DFT results

H at an O vacancy site in amorphous In Si oxide with In and Si in the atomic ratio 14:1, mean over sites; DD-PBE0 (remark: a learned potential made the glass; not checked against measurements; leaves out levels buried in the valence band, so may be too shallow; some of its traps are shallow in r2SCAN, and may ionise in a larger cell); filled Kohn-Sham defect level relative to the conduction band minimum, charge -1 -1.17 eV
V_O in amorphous In-W-Zn-O (In:W:Zn = 3:1:2 at. ratio), mean over sites; DD-PBE0 (remark: a learned potential made the glass; leaves out levels buried in the valence band, so may be too shallow; some of its traps are shallow in r2SCAN, and may ionise in a larger cell); filled Kohn-Sham defect level relative to the conduction band minimum, charge 0 -2.40 eV
an O vacancy in amorphous Sn-Zn oxide (Sn:Zn = 2:1), mean over sites; r²SCAN (remark: a learned potential made the glass; probably too shallow; leaves out levels buried in the valence band, so may be too shallow; some of its traps are shallow in r2SCAN, and may ionise in a larger cell); filled Kohn-Sham defect level relative to the conduction band minimum, charge 0 -0.46 eV
interstitial H in amorphous Ga-Sn oxide (Ga:Sn = 1:1), mean over sites; DD-PBE0 (remark: a learned potential made the glass; not checked against measurements; leaves out levels buried in the valence band, so may be too shallow; some of its traps are shallow in r2SCAN, and may ionise in a larger cell); occupied KS defect state energy referenced to the conduction-band minimum in the -1 charge state, as OH beside two trapped electrons -1.78 eV
H at an O vacancy site in amorphous In Sn oxide with In and Sn in the atomic ratio 5:1, mean over sites; r²SCAN (remark: a learned potential made the glass; not checked against measurements; leaves out levels buried in the valence band, so may be too shallow; some of its traps are shallow in r2SCAN, and may ionise in a larger cell); filled Kohn-Sham defect level relative to the conduction band minimum, charge -1 -0.02 eV
V_O in amorphous Al-Sn-Zn-O (Al:Sn:Zn = 1:2:4 at. ratio), mean over sites; HSE06 (remark: a learned potential made the glass; probably too shallow; leaves out levels buried in the valence band, so may be too shallow); filled Kohn-Sham defect level relative to the conduction band minimum, charge 0 -1.47 eV
interstitial H in amorphous In-Sb oxide (In:Sb = 5:1), mean over sites; DD-PBE0 (remark: a learned potential made the glass; not checked against measurements; leaves out levels buried in the valence band, so may be too shallow; some of its traps are shallow in r2SCAN, and may ionise in a larger cell); occupied KS defect state energy referenced to the conduction-band minimum in the -1 charge state, as OH beside two trapped electrons -1.37 eV
hydrogen interstitial defect in a-Sn-Zn-O, Sn/Zn = 1/1, mean over sites; HISS (remark: a learned potential made the glass; not checked against measurements; leaves out levels buried in the valence band, so may be too shallow; some of its traps are shallow in r2SCAN, and may ionise in a larger cell); occupied KS defect state energy referenced to the conduction-band minimum in the -1 charge state, as OH beside two trapped electrons -1.48 eV